Computed values

CoPt3Ni4 (Imm2), -1% (100) biaxial strain
functional: PBEsol
volume per atom: 12.2 Å³ per atom

InPF6 (R-3)
functional: AM05
hole eff. mass (directional harmonic avg.): 2.957 m_e

V2Ti2O7 (Fd-3m), on the lattice of Al2Ti2O7
functional: rSCAN
largest on-site spin moment: 1.924 μ_B

Sn2LaPt (Cmcm)
functional: r2SCAN+SOC
remark: doubtful: it includes the strain energy of another functional's geometry
formation energy per atom: -0.85 eV atom⁻¹

V5Pd7 (C2/m)
functional: PET-OMat-S (machine-learned potential)
remark: without LO-TO splitting
ω_max(Γ): 244 cm⁻¹

HgZn6S7 (R3m)
functional: Stillinger-Weber (force field)
Voigt–Reuss–Hill shear modulus: 22.03 GPa
isotropic Young's modulus in the Voigt–Reuss–Hill (VRH) scheme: 60.30 GPa
C11: 102.9 GPa
C12: 58.17 GPa
C13: 62.77 GPa
C33: 119.1 GPa

BeCdSnO4 (P-42_1m)
functional: MACE-MPA-0 (machine-learned potential)
highest phonon frequency at q = 0 for the cell used in the calculation: 880.1 cm⁻¹
energy difference ΔE with respect to the I-4 ordered configuration: 141.1 meV atom⁻¹

PtSbS (P213)
functional: PBEsol
optical reflectivity at a wavelength of 589 nm: 42.33 %
optical constant n at 589 nm: 3.622
imaginary part of the refractive index at 589 nm: 1.939
optical constant n at 193 nm: 1.879
imaginary part of the refractive index at 193 nm: 2.343